First-principles data

1. rutile (titanium(IV) oxide), cobalt replacing titanium (Co_Ti), net spin 2 μB at charge +1 and 1 μB at charge 0: HSE06 hybrid DFT (remark: one charge is never the lowest (negative U); the same atoms are lower as another defect; depends on the cell's size; the host itself traps this carrier about as well) donor level (+1/0) above Ev 0.49 eV, donor level (+1/0) below Ec 2.93 eV
2. gaseous Hf(MeCp)(NMe2)2, name: bis(dimethylamido)(methylcyclopentadienyl)hafnium: G0W0@ωB97X-D3(BJ)//ωB97X-D3(BJ) (remark: not checked against measurements) EB of occupied level 7 (numbered from the HOMO, degenerate levels grouped) 12.5 eV, EB of occupied level 8 (numbered from the HOMO, degenerate levels grouped) 12.7 eV, EB of occupied level 9 (numbered from the HOMO, degenerate levels grouped) 12.8 eV, EB of occupied level 10 (numbered from the HOMO, degenerate levels grouped) 13.3 eV, EB of occupied level 11 (numbered from the HOMO, degenerate levels grouped) 13.5 eV, EB of occupied level 12 (numbered from the HOMO, degenerate levels grouped) 14.5 eV
3. oxygen atom adsorbed on the (110) surface of tungsten, the most weakly bound atom of an adsorbed layer of 5.3 O atoms/nm² (3 per cell), with the others left on the surface, most stable site: rev-vdW-DF2 lowest of the three O normal-mode frequencies in a rigid host 377 cm-1, O local vibrational mode (LVM) frequency, middle of three, host frozen 398 cm-1, vibrational wavenumber of O in the frozen host (highest of its three modes) 537 cm-1
4. hydroxylated α-quartz SiO2(10-10) with 7.6 vicinal Si–OH per nm², band of the bend of OH bonded to Si (one mode per cell) at the reacting site before the step O-H* + SiMe3(NMe2) → O-SiMe3* + HNMe2, 1.3 nm² cell: r²SCAN+rVV10 (remark: not checked against measurements) surface-normal component of the infrared intensity per cell 16 km/mol
5. wurtzite aluminium nitride [P6_3mc], tin replacing aluminum (Sn_Al), charge 0, spin 1/2, about Cs symmetry, nucleus: N with 3 Al at 1.89 to 1.91 Å and 1 Sn at 2.10 Å, 2.1 Å from the atom with the most spin: HSE06 hybrid DFT (remark: this charge is never the stable one) spin-up minus spin-down p occupation in the atom's PAW sphere 0.006 electrons
6. gaseous InH, name: indium monohydride: G0W0@ωB97X-D3(BJ)//ωB97X-D3(BJ) (remark: not checked against measurements) EB of occupied level 2 (numbered from the HOMO, degenerate levels grouped) 12.7 eV, EB of occupied level 3 (numbered from the HOMO, degenerate levels grouped) 24.5 eV
7. TiSi [Pnma], Mo on Si's site: RPBE on r²SCAN geometries (remark: not checked against measurements) dissolution energy of Mo with elemental bulk Mo and Si as reference states 2.72 eV
8. loss of H⁺ from [Sc(H2PO4)(H2O)5]²⁺ to form [Sc(HPO4)(H2O)5]⁺ in aqueous solution, ligand, in any protonation state: phosphate: PBE0-D3(BJ)/SMD//B3LYP-D4 with 12 explicit outer waters (remark: the same calculation in ωB97M-V/SMD missed its lab check; the method's mean absolute error on like measurements is 2.2 log units) pKa value at 25 °C 2.4